{"compound": "gaseous GeBrI3⁺", "system": "doublet, rearranged, cation of: bromotriiodogermane", "method": "ωB97X-D3(BJ)", "Hirshfeld charge on Ge [e]": 0.29, "Hirshfeld charge on Br [e]": 0.04, "min. signed Hirshfeld charge on one I atom [e]": 0.14, "maximum I partial atomic charge (Hirshfeld) [e]": 0.27, "unpaired spin population on germanium from Hirshfeld analysis": 0.01, "unpaired spin population on bromine from Hirshfeld analysis": 0.00}
{"compound": "freestanding (100)-oriented ZrO2 thin film 6 cation layers thick, cut from the ferroelectric orthorhombic Pca2_1 phase", "system": "top and bottom surfaces each with 1 adsorbed H2O per 26 Å² cell, polar direction c", "method": "r2SCAN+rVV10", "remark": "not checked against measurements", "bulk-referenced out-of-plane strain between cation planes 1 and 2 (labeled from the surface, two-face average) [%]": 0.1, "bulk-referenced out-of-plane strain between cation planes 2 and 3 (labeled from the surface, two-face average) [%]": 0.4, "bulk-referenced out-of-plane strain between cation planes 3 and 4 (labeled from the surface, two-face average) [%]": 0.3}
{"compound": "amorphous Si3N4 with 4.3 NH2 and 4.3 NH per nm²", "system": "reaction [C2H3O2]* + HfCp2Me2 → Me* + [C2H3O2]Hf(C5H5)2Me (HfCp2Me2 = bis(cyclopentadienyl)dimethylhafnium) at a full inhibitor layer of acetic acid (bound by AcOH + NH2* → C2H3O2* + NH3; 4.3 per nm²), 1.16 nm² cell", "method": "optB88-vdW//r2SCAN+rVV10", "remark": "not checked against measurements; from a constrained structure, not a true saddle; its edge-sharing tetrahedra may be unusually reactive; one patch of a glass that a learned potential made; other bonds change too; the slab has a lower form; the true top may be higher", "TS energy relative to separated reactants [eV]": 1.43, "activation energy Ea referenced to the adsorbed state [eV]": 2.50}
{"compound": "C2H4 adsorbed on fluorinated rutile TiO2(110) with 5.2 terminal and 5.2 bridging F per nm²", "system": "molecularly adsorbed at 0.87 per nm²", "method": "r2SCAN+rVV10", "remark": "the surface is metastable, as it has a lower form", "Bader net charge on the adsorbed molecule or its fragments [e]": 0.04, "change in vacuum level on adsorption [eV]": -0.06}